DFT results

With PBEsol+DMFT, we obtain for the (010) surface of Sc6IrCo5 in Cmmm (6.6 Å film) a largest paramagnetic-state d-shell local moment at long times of 0.498 μ_B, a max. instantaneous d moment of 1.471 μ_B and a ratio of the quasiparticle effective mass to the band mass of 1.586.
Calculations on Ni₄Fe₃ in Immm with PET-OMat-S (machine-learned potential) yield a formation energy of -0.06 eV/atom.
With DFT-r2SCAN, we obtain for a neutral Ce vacancy in CeMo2CSi2 in P4/mmm (24-atom cell, from the pure elements) a formation energy E_f of 4.92 eV.
With DFT-r2SCAN, we obtain for a vanadium substitutional on Hf (site 1 of 2) in ZrHf₃O₈ in C2/m (1 in 12) a total spin moment m_s of the cell of 1 μ_B and a maximum site-projected spin moment of 0.883 μ_B.
Calculations on Nb₂ZrSnS₈ in P3m1 with DFT (LDA) yield a N(E) within ~0.4 eV of E_F of 0.353 states/eV per atom.
With DFT-r2SCAN, we obtain for an Al substitutional on Sn in SnSi₇ in P2₁/m (1 in 8) an a of 6.855 Å, a b of 3.875 Å, a unit cell dimension c of 13.16 Å, a mean dopant–neighbour distance over the 4 closest atoms of 2.491 Å and a volume change per atom of -0.680 %.
With SG4, we obtain for the (10-11) surface of Ta2Nb5Co6 in R-3m (12.6 Å film) a N(E) within ~0.2 eV of E_F of 1.288 states/eV per atom.
With DFT-HSE06, we obtain for a thin film exposing the (110) face of IrRuSc₂ (about 9 Å thick, with Pt for the outermost Ir) a N(E) within ~0.2 eV of E_F of 0.518 states/eV per atom.
Calculations on CuAgAl12 in C2/m with EAM (force field) yield a Hill shear modulus of 30.38 GPa, a polycrystalline Young's modulus (Hill) of 81.54 GPa, a max. Γ phonon freq. (computed cell) of 307.5 cm⁻¹, a formation energy referenced to the R-3m phases of AgAl₆ and CuAl₆ of 0.380 meV atom⁻¹, a Poisson's ratio (Voigt–Reuss–Hill average) of 0.342 and a polycrystalline longitudinal sound velocity of 5.928 km s⁻¹.
With PBEsol+U, we obtain for MnMg₂CaSe₄ in Fmmm a maximum site-projected spin moment of 4.530 μ_B.
Calculations on In₂NiDy in Cmcm with DFT-HSE06 yield a N(E) within ~0.2 eV of E_F of 0.361 states/eV per atom, a DOS spin polarization near E_F of -11.13 % and a maximum site-projected spin moment of 5.102 μ_B.
With DFT-r2SCAN, we obtain for an Ag substitutional on Pd (next to 12 Pd) in Pd₇Mn in Fm-3m (1 in 28) (remark: not the ground state) a N(E) within ~0.4 eV of E_F of 0.899 states/eV per atom, a DOS spin polarization near E_F of -26.67 %, a total spin moment m_s of the cell of 26.62 μ_B and a maximum site-projected spin moment of 4.216 μ_B.
With DFT (LDA), we obtain for a NiBaGe(100) slab in Pnma (5.9 Å film) (remark: doubtful: it includes the strain energy of another functional's geometry) a specific surface energy of 0.67 J/m^2.
Calculations on an Al₃PtMg₃Ge₂(10-10) slab in P-62m (17.5 Å film) with DFT (LDA) (remark: doubtful: it includes the strain energy of another functional's geometry) yield a specific surface energy of 1.05 J/m^2.
With HSEsol, we obtain for the (11-20) surface of SrPtAs in P-6m2 (10.6 Å film) (remark: doubtful: it includes the strain energy of another functional's geometry) a specific surface energy of 1.03 J/m^2.
With DFT-PBEsol, we obtain for Pt₂Ru₃La₈ in P-1 a N(E) within ~0.4 eV of E_F of 0.709 states/eV per atom.
With DFT-r2SCAN, we obtain for CrCs₂F₆ in Fm-3m a maximum site-projected spin moment of 1.783 μ_B.
Calculations on a VGeO₄(110) slab in I4₁md (4.4 Å film) with DFT-HSE06 yield a VBM depth below vacuum of 7.30 eV.
With DFT-PBEsol, we obtain for TiWO₄ in P2₁2₁2 (remark: without LO-TO splitting) a highest Γ-point phonon frequency of 691 cm⁻¹.
Calculations on a ReLaK₂N₄(100) slab in I-4 (15.2 Å film) with DFT-HSE06 yield a computed min. direct gap of 2.597 eV.
Calculations on W₈Ta₂Ti in C2/m with DFT (LDA) yield a computed VBM–CBM gap of 0.00 eV.
Calculations on In substituting for V in CaV2O5 in Pmmn (1 in 8) with DFT-r2SCAN (remark: not the ground state) yield a computed largest gap near E_F of 0.773 eV and a computed HOMO-LUMO energy gap ΔE_HL of 0.226 eV.
With SOGGA, we obtain for Zn₃Au₄Ni in P4/mmm a N(E) within ~0.2 eV of E_F of 0.389 states/eV per atom.
Calculations on a Bi substitutional on Te (site 2 of 5) in AlGa₃SeTe₅ in Cm (1 in 15) with DFT-r2SCAN (remark: doubtful) yield a total spin moment m_s of the cell of 0.222 μ_B and a maximum site-projected spin moment of 0.032 μ_B.